Simulation summary

LaRuZnGa<sub>2</sub> in #123 was studied in r²SCAN, where its nearest neighbours (Ru–Ga) equals 2.35 Å, its nearest neighbours (Ru–Zn) equals 2.39 Å and its nearest neighbours (La–Zn) equals 3.33 Å.